[rSCAN] ordered Sb2Se1.5Te1.5, isolated sheet, in-plane εxx = εyy = +1.5%: calculated band-gap energy = 0.34 eV
[r2SCAN] orthorhombic HfZr5Au2Ag (Fmm2), biaxially strained by +4.5% in the (001) plane, cell otherwise fixed: calculated band-gap energy = 0.00 eV